Simulation summary

According to r²SCAN, Eu2SeS3 [No. 44] (remark: doubtful: it includes the strain energy of another functional's geometry) has a ΔE_f of -1.61 eV/atom.